{"formula": "reaction H2O2 + Ge(OH)3(NH2) → NH3 + Ge(OH)3(OOH) in aqueous solution", "case": "1 molar in pure water, molecules treated as undissociated, explicit solvent omitted", "xc": "PBE0-D3(BJ)/SMD//B3LYP-D4", "remark": "checked against only a few measurements", "ΔG at 25 °C [kJ mol⁻¹]": 1.2}
{"formula": "reaction HCl + SiF3(OSiH3) → SiF3Cl + SiH3(OH) in aqueous solution", "case": "1 molar in pure water, molecules treated as undissociated, explicit solvent omitted", "xc": "r²SCAN-D4/SMD//B3LYP-D4", "remark": "checked against only a few measurements", "ΔG at 25 °C [kJ mol⁻¹]": 31.8}
{"formula": "the aqueous reaction Si(OH)3(CH3) + H2O → CH4 + Si(OH)4", "case": "undissociated molecules at 1 mol/L in pure water, no explicit solvent", "xc": "PBE0-D3(BJ)/SMD//B3LYP-D4", "remark": "checked against only a few measurements", "ΔG at 25 °C [kJ mol⁻¹]": -93.7}
{"formula": "reaction H2O + Ga(OH)2(NH2)(H2O) → NH3 + Ga(OH)3(H2O) in aqueous solution", "case": "1 molar in pure water, molecules treated as undissociated, explicit solvent omitted", "xc": "DLPNO-CCSD(T)/CBS//B3LYP-D4 plus ωB97M-V/SMD solvation", "remark": "checked against only a few measurements", "ΔG at 25 °C [kJ mol⁻¹]": 40.6}
{"formula": "reaction H3PO4 + Ga(OH)2(AsH2)(H2O) → P(O)(OH)2(OGa(OH)2(H2O)) + AsH3 in aqueous solution", "case": "1 molar in pure water, molecules treated as undissociated, explicit solvent omitted", "xc": "DLPNO-CCSD(T)/CBS//B3LYP-D4 plus ωB97M-V/SMD solvation", "remark": "checked against only a few measurements", "ΔG at 25 °C [kJ mol⁻¹]": -36.9}
{"formula": "reaction Br2 + GaCl2(AsH2)(H2O) → AsH2Br + GaBrCl2(H2O) in aqueous solution", "case": "1 molar in pure water, molecules treated as undissociated, explicit solvent omitted", "xc": "DLPNO-CCSD(T)/CBS//B3LYP-D4 plus ωB97M-V/SMD solvation", "remark": "checked against only a few measurements", "ΔG at 25 °C [kJ mol⁻¹]": -200.1}
{"formula": "the aqueous reaction Br2 + In(OH)2(SbH2)(H2O) → SbH2Br + InBr(OH)2(H2O)", "case": "undissociated molecules at 1 mol/L in pure water, no explicit solvent", "xc": "ωB97M-V/C-PCM//B3LYP-D4", "remark": "checked against only a few measurements", "ΔG at 25 °C [kJ mol⁻¹]": -225.9}
{"formula": "the aqueous reaction HBr + InCl2(NH2)(H2O) → NH3 + InBrCl2(H2O)", "case": "undissociated molecules at 1 mol/L in pure water, no explicit solvent", "xc": "LC-ωPBE-D3(BJ)/SMD//B3LYP-D4", "remark": "checked against only a few measurements", "ΔG at 25 °C [kJ mol⁻¹]": -44.8}
{"formula": "conversion of HF + W(O)2(OH)(OW(O)2(OH)) to W(O)2F(OH) + W(O)2(OH)2 in water", "case": "1 molar in pure water, molecules treated as undissociated, explicit solvent omitted", "xc": "PBE0-D3(BJ)/SMD//B3LYP-D4", "remark": "checked against only a few measurements; the continuum hydrates HF too weakly", "ΔG at 25 °C [kJ mol⁻¹]": -7.8}
{"formula": "conversion of H2O2 + As(OH)2(OAs(OH)2) to As(OH)2(OOH) + As(OH)3 in water", "case": "1 molar in pure water, molecules treated as undissociated, explicit solvent omitted", "xc": "ωB97M-V/SMD//B3LYP-D4", "remark": "checked against only a few measurements", "ΔG at 25 °C [kJ mol⁻¹]": -2.8, "ΔE_elec of reaction [kJ mol⁻¹]": 14.6}
{"formula": "reaction CH3C(O)OOH + SiF3(SiH3) → CH3COOH + SiF3(OSiH3) in aqueous solution", "case": "1 molar in pure water, molecules treated as undissociated, explicit solvent omitted", "xc": "DLPNO-CCSD(T)/CBS//B3LYP-D4 plus ωB97M-V/SMD solvation", "remark": "checked against only a few measurements", "ΔG at 25 °C [kJ mol⁻¹]": -548.6}
{"formula": "reaction H3PO4 + Si(OH)(OSiH3)(NHSiH3)2 → Si(OH)(NHSiH3)2(OP(O)(OH)2) + SiH3(OH) in aqueous solution", "case": "1 molar in pure water, molecules treated as undissociated, explicit solvent omitted", "xc": "DLPNO-CCSD(T)/CBS//B3LYP-D4 plus ωB97M-V/SMD solvation", "remark": "checked against only a few measurements", "ΔG at 25 °C [kJ mol⁻¹]": 6.2}
{"formula": "conversion of HCl + Si(OH)3(OAl(OH)2(H2O)) to Si(OH)4 + AlCl(OH)2(H2O) in water", "case": "1 molar in pure water, molecules treated as undissociated, explicit solvent omitted", "xc": "DLPNO-CCSD(T)/CBS//B3LYP-D4 plus ωB97M-V/SMD solvation", "remark": "checked against only a few measurements", "ΔG at 25 °C [kJ mol⁻¹]": -20.6}
{"formula": "the aqueous reaction H2O2 + Si(OH)(GeH3)2(SiH3) → H2O + Si(OH)(GeH3)2(OSiH3)", "case": "undissociated molecules at 1 mol/L in pure water, no explicit solvent", "xc": "ωB97M-V/C-PCM//B3LYP-D4", "remark": "checked against only a few measurements", "ΔG at 25 °C [kJ mol⁻¹]": -521.3}
{"formula": "reaction SiF2(SiH3)2 + H2O2 → SiF2(SiH3)(OSiH3) + H2O in aqueous solution", "case": "1 molar in pure water, molecules treated as undissociated, explicit solvent omitted", "xc": "LC-ωPBE-D3(BJ)/SMD//B3LYP-D4", "remark": "checked against only a few measurements", "ΔG at 25 °C [kJ mol⁻¹]": -538.9}
{"formula": "the aqueous reaction HF + SiHF2(OH) → SiF3(OH) + H2", "case": "undissociated molecules at 1 mol/L in pure water, no explicit solvent", "xc": "ωB97M-V/SMD//B3LYP-D4", "remark": "checked against only a few measurements; the continuum hydrates HF too weakly", "ΔG at 25 °C [kJ mol⁻¹]": -105.9, "ΔE_elec of reaction [kJ mol⁻¹]": -101.8}
{"formula": "the aqueous reaction HCl + Si(OH)3(SiH3) → SiCl(OH)3 + SiH4", "case": "undissociated molecules at 1 mol/L in pure water, no explicit solvent", "xc": "ωB97M-V/SMD//B3LYP-D4", "remark": "checked against only a few measurements", "ΔG at 25 °C [kJ mol⁻¹]": -119.9, "ΔE_elec of reaction [kJ mol⁻¹]": -117.6}
{"formula": "formation of P(O)(OH)2(OHfF(OH)2) and Hf(OH)4 from H3PO4 and Hf(OH)3(OHfF(OH)2) in water", "case": "1 molar in pure water, molecules treated as undissociated, explicit solvent omitted", "xc": "PBE0-D3(BJ)/SMD//B3LYP-D4", "remark": "checked against only a few measurements", "ΔG at 25 °C [kJ mol⁻¹]": -13.7}
{"formula": "the aqueous reaction H2O2 + Si(OH)3(OSi(OH)3) → Si(OH)3(OOH) + Si(OH)4", "case": "undissociated molecules at 1 mol/L in pure water, no explicit solvent", "xc": "ωB97M-V/SMD//B3LYP-D4", "remark": "checked against only a few measurements", "ΔG at 25 °C [kJ mol⁻¹]": 23.8, "ΔE_elec of reaction [kJ mol⁻¹]": 33.2}
{"formula": "reaction HF + SiF2(OH)(NHSiH3) → SiH3(NH2) + SiF3(OH) in aqueous solution", "case": "1 molar in pure water, molecules treated as undissociated, explicit solvent omitted", "xc": "ωB97M-V/SMD//B3LYP-D4", "remark": "checked against only a few measurements; the continuum hydrates HF too weakly", "ΔG at 25 °C [kJ mol⁻¹]": -52.2, "ΔE_elec of reaction [kJ mol⁻¹]": -46.9}
{"formula": "reaction HF + Si(OH)2(OSiH3)(CH2NH2) → SiF(OH)2(CH2NH2) + SiH3(OH) in aqueous solution", "case": "1 molar in pure water, molecules treated as undissociated, explicit solvent omitted", "xc": "ωB97M-V/SMD//B3LYP-D4", "remark": "checked against only a few measurements; the continuum hydrates HF too weakly", "ΔG at 25 °C [kJ mol⁻¹]": -39.9, "ΔE_elec of reaction [kJ mol⁻¹]": -32.8}
{"formula": "the aqueous reaction CH3C(O)OOH + SiH(SiH3)3 → CH3COOH + SiH(SiH3)2(OSiH3)", "case": "undissociated molecules at 1 mol/L in pure water, no explicit solvent", "xc": "LC-ωPBE-D3(BJ)/SMD//B3LYP-D4", "remark": "checked against only a few measurements", "ΔG at 25 °C [kJ mol⁻¹]": -471.6}
{"formula": "the aqueous reaction CH3C(O)OOH + Ge(OH)(SiH3)3 → CH3COOH + Ge(OH)(SiH3)2(OSiH3)", "case": "undissociated molecules at 1 mol/L in pure water, no explicit solvent", "xc": "ωB97M-V/C-PCM//B3LYP-D4", "remark": "checked against only a few measurements", "ΔG at 25 °C [kJ mol⁻¹]": -442.3}
{"formula": "aqueous reaction H2O + H6O10Si6 (SMILES O[Si]12O[SiH]3O[SiH]4O[SiH](O3)O[SiH](O[SiH](O4)O1)O2) → H8O11Si6 (SMILES O[SiH]1O[SiH]2O[SiH](O1)O[SiH]1O[SiH](O2)O[Si](O)(O)O1)", "case": "1 molar in pure water, molecules treated as undissociated, explicit solvent omitted", "xc": "DLPNO-CCSD(T)/CBS//B3LYP-D4 plus ωB97M-V/SMD solvation", "remark": "checked against only a few measurements", "ΔG at 25 °C [kJ mol⁻¹]": 13.3}
{"formula": "reaction CH3C(O)OOH + SiF(OH)(SiH3)2 → CH3COOH + SiF(OH)(SiH3)(OSiH3) in aqueous solution", "case": "1 molar in pure water, molecules treated as undissociated, explicit solvent omitted", "xc": "r²SCAN-D4/SMD//B3LYP-D4", "remark": "checked against only a few measurements", "ΔG at 25 °C [kJ mol⁻¹]": -530.6}
{"formula": "the aqueous reaction H3PO4 + SiH(SiH3)3 → P(O)(OH)2(OSiH(SiH3)2) + SiH4", "case": "undissociated molecules at 1 mol/L in pure water, no explicit solvent", "xc": "r²SCAN-D4/SMD//B3LYP-D4", "remark": "checked against only a few measurements", "ΔG at 25 °C [kJ mol⁻¹]": -47.1}
{"formula": "reaction HF + Ga(OH)2(AsH2)(H2O) → AsH3 + GaF(OH)2(H2O) in aqueous solution", "case": "1 molar in pure water, molecules treated as undissociated, explicit solvent omitted", "xc": "LC-ωPBE-D3(BJ)/SMD//B3LYP-D4", "remark": "checked against only a few measurements; the continuum hydrates HF too weakly", "ΔG at 25 °C [kJ mol⁻¹]": -45.8}
{"formula": "reaction H2O2 + SiH2(OH)(SiH3) → H2O + SiH2(OH)(OSiH3) in aqueous solution", "case": "1 molar in pure water, molecules treated as undissociated, explicit solvent omitted", "xc": "PBE0-D3(BJ)/SMD//B3LYP-D4", "remark": "checked against only a few measurements", "ΔG at 25 °C [kJ mol⁻¹]": -510.4}
{"formula": "conversion of HCl + Si(OH)3(N(SiH3)2) to SiCl(OH)3 + SiH3(NHSiH3) in water", "case": "1 molar in pure water, molecules treated as undissociated, explicit solvent omitted", "xc": "DLPNO-CCSD(T)/CBS//B3LYP-D4 plus ωB97M-V/SMD solvation", "remark": "checked against only a few measurements", "ΔG at 25 °C [kJ mol⁻¹]": -29.1}
{"formula": "the aqueous reaction HF + [BF(OH)3]⁻ → H2O + [BF2(OH)2]⁻", "case": "undissociated molecules at 1 mol/L in pure water, no explicit solvent", "xc": "ωB97M-V/C-PCM//B3LYP-D4", "remark": "ωB97M-V favors borates' fluorination far too much, to judge by measurements", "ΔG at 25 °C [kJ mol⁻¹]": -57.0}
{"formula": "reaction H3PO4 + SiF2(OH)(OSiF3) → SiF3(OP(O)(OH)2) + SiF2(OH)2 in aqueous solution", "case": "1 molar in pure water, molecules treated as undissociated, explicit solvent omitted", "xc": "PBE0-D3(BJ)/SMD//B3LYP-D4", "remark": "checked against only a few measurements", "ΔG at 25 °C [kJ mol⁻¹]": 13.6}
{"formula": "reaction H2O2 + SiH(SiH3)2(SiH2OH) → H2O + SiH(SiH3)2(OSiH2OH) in aqueous solution", "case": "1 molar in pure water, molecules treated as undissociated, explicit solvent omitted", "xc": "r²SCAN-D4/SMD//B3LYP-D4", "remark": "checked against only a few measurements", "ΔG at 25 °C [kJ mol⁻¹]": -498.5}